DFT results

B on Si's site near the interface of SiO2 on Si0.75Ge0.25(001) strained to Si, at a depth of 1.1 Å in amorphous SiO2 from interface 1, 4-fold coordinated by O; TASK (remark: one site in one model; shallow levels aren't counted); stable charge state across the Si0.75Ge0.25 band gap -1 e